1. (0001)-oriented MoPd2 surface (space group No. 166), 20.2 Å film: r2SCAN+rVV10 specific surface energy 1.5 J/m2
2. (11-20)-oriented La6RhCo2 surface (space group No. 162), 10.4 Å film: HSE06 hybrid DFT (remark: doubtful: it includes the strain energy of another functional's geometry) specific surface energy 0.8 J/m2
3. (11-20)-oriented MgS2 surface (space group No. 166), 3.9 Å film: DFT-LDA (remark: doubtful: it includes the strain energy of another functional's geometry) specific surface energy 0.7 J/m2
4. Nb4CrN5 (space group I4/m), (100) surface, 13.7 Å film: HSE06 hybrid DFT (remark: doubtful: it includes the strain energy of another functional's geometry) specific surface energy 2.1 J/m2
5. (100)-oriented CaPdPtGe2 surface (space group No. 119), 6.4 Å film: HSE12s+SOC (remark: doubtful: it includes the strain energy of another functional's geometry) specific surface energy 1.0 J/m2
6. (010)-oriented Ca4AgCuN2 surface (space group No. 38), 8.8 Å film: HSE06 hybrid DFT (remark: doubtful: it includes the strain energy of another functional's geometry) specific surface energy 1.1 J/m2
7. (10-11)-oriented Fe5Al2 surface (space group No. 166), 10.2 Å film: DFT-LDA (remark: doubtful: it includes the strain energy of another functional's geometry) specific surface energy 3.2 J/m2
8. (001)-oriented Fe2Pd8Sb surface (space group No. 12), 11.8 Å film: DFT (PBEsol) specific surface energy 2.1 J/m2
9. Au2AgZn (space group P4/mmm), (110) surface, 4.2 Å film: r2SCAN+SOC specific surface energy 1.0 J/m2
10. K2NiF4-type Ca2SiO4 (space group I4/mmm), (001) surface, 5.8 Å film: r2SCAN meta-GGA specific surface energy 0.9 J/m2
11. (110)-oriented Ag4TeSe5 surface (space group No. 87), 6.2 Å film: optB88-vdW (remark: doubtful: it includes the strain energy of another functional's geometry) specific surface energy 0.6 J/m2
12. Fe2Co3Ge (space group P-3m1), (10-10) surface, 13.8 Å film: PET-OMat-S (machine-learned potential) specific surface energy 2.2 J/m2
13. barium titanate (BaTiO3) (space group No. 12), (001) facet, 6.0 Å film: r2SCAN+D3(BJ)-ATM specific surface energy 0.9 J/m2
14. (010)-oriented LaYPd2In4 surface (space group No. 38), 4.6 Å film: MACE-MPA-0 (machine-learned potential) specific surface energy 0.9 J/m2
15. Mn2FeAs (space group F-43m), (110) surface, 4.0 Å film: DFT (PBEsol) specific surface energy 2.0 J/m2
16. (001)-oriented Zr2Ti2N3 surface (space group No. 12), 5.1 Å film: MACE-MPA-0 (machine-learned potential) specific surface energy 1.8 J/m2
17. CdSe (space group P42/mnm), (001) surface, 6.5 Å film: DFT-LDA (remark: doubtful: it includes the strain energy of another functional's geometry) specific surface energy 0.5 J/m2
18. sodium ozonide (NaO3) (space group No. 44), (010) facet, 10.8 Å film: vdW-DF (remark: doubtful: it includes the strain energy of another functional's geometry) specific surface energy 0.7 J/m2
19. (010)-oriented Hf2RuPdBi2 surface (space group No. 122), 6.8 Å film: DFT (PBEsol) specific surface energy 1.5 J/m2
20. (11-20)-oriented V4GaGeC2 surface (space group No. 187), 5.9 Å film: PET-MAD-S 1.6 (machine-learned potential) specific surface energy 2.6 J/m2
21. (001)-oriented Nb2B3 surface (space group No. 63), 6.2 Å film: vdW-DF-C09 (remark: doubtful: it includes the strain energy of another functional's geometry) specific surface energy 3.7 J/m2
22. (010)-oriented In4AsSb3 surface (space group No. 12), 6.2 Å film: r2SCAN meta-GGA specific surface energy 0.5 J/m2
23. (001)-oriented scheelite-type scandium vanadate surface, 10.6 Å film: r2SCAN+D3(BJ)-ATM specific surface energy 0.9 J/m2
24. CaAs2 (space group Pnma), (010) surface, 9.4 Å film: DFT-LDA (remark: doubtful: it includes the strain energy of another functional's geometry) specific surface energy 0.7 J/m2
25. (110)-oriented HfTiTe4 surface (space group No. 74), 11.0 Å film: PET-OMAD-S (machine-learned potential) specific surface energy 0.4 J/m2
26. (11-20)-oriented FrLuS2 surface (space group No. 166), 7.9 Å film: r2SCAN meta-GGA specific surface energy 0.5 J/m2
27. (101)-oriented FeSn4 surface (space group No. 124), 4.2 Å film: HSE06 hybrid DFT (remark: doubtful: it includes the strain energy of another functional's geometry) specific surface energy 0.2 J/m2
28. (100)-oriented NbPd8 surface (space group No. 139), 12.4 Å film: SevenNet-l3i5 (machine-learned potential) specific surface energy 1.5 J/m2
29. GdIr2Si2 (space group I4/mmm), (100) surface, 8.1 Å film: HSE06 hybrid DFT (remark: not the ground state; doubtful: it includes the strain energy of another functional's geometry) specific surface energy 2.3 J/m2
30. gallium arsenide (GaAs) (space group No. 136), (100) facet, 10.4 Å film: SCAN+rVV10 (remark: doubtful: it includes the strain energy of another functional's geometry) specific surface energy 0.5 J/m2 [lab value: GaAs (zinc-blende, F-43m): surface energy 0.86 J/m² ((110) face)]
31. MgLaPd2Zn (space group I-4m2), (100) surface, 4.0 Å film: SOGGA (remark: doubtful: it includes the strain energy of another functional's geometry) specific surface energy 1.2 J/m2
32. (010)-oriented MgZn4O5 surface (space group No. 71), 8.5 Å film: rigid-ion Morse (force field) specific surface energy 1.0 J/m2